First-principles data

With HSE06, we obtain for substitutional Ni on the La site in A-La2O3 (charge +1, spin 2, about Cs symmetry, nucleus: La with 7 O at 2.32 to 2.68 Å, 5.97 Å from the atom with the most spin) (remark: hardly checked against measurements for such a metal; a lower, rearranged state exists; the isotropic part lacks core polarization) an A_iso(¹³⁹La) of 0.01 MHz and an anisotropic HF constant b of ¹³⁹La (defined by A∥ = a + 2b) of 6.97 MHz.